Computed values

| Formula | Space group | Theory | Crystallographic density Dx [g/cm^3] | Mean distance to the closest neighbouring atom [angstrom] | Lattice parameter along the a axis [angstrom] | c [angstrom] | Average distance from the C site to its 4 nearest neighbors [angstrom] |
|---|---|---|---|---|---|---|---|
| Ge3C | P3m1 | DFT-PBE | 4.918 | 2.198 | 3.824 | 12.26 | 2.178 |